DFT results

- SnC (R-3m): r²SCAN unit-cell edge length a 3.555 Å, c lattice constant 18.28 Å, volumetric mass density 6.507 g/cc, mean nearest-neighbour (NN) spacing 1.888 Å, smallest interatomic separation 1.558 Å
- Ca4Ag2ZnGa (R-3m), Au(Ag) center, sublattice concentration 1/8: r²SCAN unit-cell edge length a 5.176 Å, c lattice constant 25.46 Å, mean distance between the dopant and its 8 nearest neighbours 3.132 Å, lattice volume change on a per-atom basis -0.467 %
- NiB2O4 (C2/c), Br(O) center (site 1 of 2), x_Br = 3.12%: r²SCAN (remark: not the ground state) unit-cell edge length a 9.414 Å, lattice parameter b 5.621 Å, c lattice constant 4.472 Å, mean distance between the dopant and its 2 nearest neighbours 2.010 Å, lattice volume change on a per-atom basis 5.459 %
- AgCuAl2S4 (I-42m), In substituting for Al, 1 in 8: r²SCAN unit-cell edge length a 5.351 Å, c lattice constant 11.21 Å, mean distance between the dopant and its 4 nearest neighbours 2.471 Å, lattice volume change on a per-atom basis 1.788 %